First-principles data

When HfLi4Te4 (space group I-42m, tetragonal) (elements: metals) is calculated with r²SCAN+rVV10 (remark: another defect is cheaper), the lowest energy change on exchanging the positions of two dissimilar atoms is 1.98 eV.
We ran r²SCAN on L12 MnZn3 and found that its lowest energy change on exchanging the positions of two dissimilar atoms is 0.80 eV.
We ran r²SCAN on BiRhSr (space group P21/c, monoclinic) and found that its lowest energy change on exchanging the positions of two dissimilar atoms is 1.51 eV.
We ran r²SCAN on CoMn5 (space group Cmmm, orthorhombic) and found that its lowest energy change on exchanging the positions of two dissimilar atoms is -0.33 eV.
When LaScSi (space group I4/mmm) is calculated with r²SCAN, the lowest energy change on exchanging the positions of two dissimilar atoms is 1.65 eV.
When wurtzite magnesium telluride (space group P63mc, hexagonal) is calculated with r²SCAN (remark: another defect is cheaper), the lowest energy change on exchanging the positions of two dissimilar atoms is 7.74 eV.
We ran r²SCAN on CuS3Tb4 (space group R-3m, rhombohedral) (elements: metals) (remark: another defect is cheaper) and found that its lowest energy change on exchanging the positions of two dissimilar atoms is 4.77 eV.
We ran r²SCAN on PtTh4Te4 (space group C2/m) and found that its lowest energy change on exchanging the positions of two dissimilar atoms is 1.69 eV.